When the (11-20) surface of Hf2ZrNbN4 (P-6m2) (6.2 Å film) is calculated with r2SCAN+SOC (remark: doubtful: it includes the strain energy of another functional's geometry), the surface energy σ is 2.42 J m⁻². When the (100) surface of HfRuNiSi2 (I-4m2) (3.8 Å film) is calculated with r2SCAN, the surface energy σ is 2.13 J m⁻². We ran PBEsol on AuAg3(001) (Cmcm, no. 63) (film 4.7 angstroms in thickness) and found that its surface energy σ is 0.96 J m⁻². We ran HSE06 on TiNb2Ru3(11-20) (P-3m1, no. 164) (film 8.8 angstroms in thickness) (remark: doubtful: it includes the strain energy of another functional's geometry) and found that its surface energy σ is 2.12 J m⁻².